Simulation summary

Q: What does r2SCAN meta-GGA give for ZnInGeN3 [P21]?
A: The density is 6.44 g/cm³, the energy above competing phases is 46 meV/atom and the cohesive energy is 3.90 eV/atom.

Task: estimate the r²SCAN+U result for the (10-11) facet of AlSc2FeO6 [P-6m2].
Answer: surface energy 1.52 J/m2